transition-state theory on optB88-vdW//r²SCAN+rVV10 predicts that the reaction C7H18NSi* → CH2* + C6H16NSi* at a full inhibitor layer of (diethylamino)trimethylsilane (bound by SiMe3(NEt2) → SiC7H18N* + ½ H2; 1.9 per nm²) on bare Ru(0001) surface (1.57 nm² cell) (remark: r2SCAN+rVV10 missed its lab check on layers' densities and losses; the products may lie far above their lowest places; with estimated vibrations) has a log10 of the reverse rate constant in s⁻¹ (250 °C) of 9.9.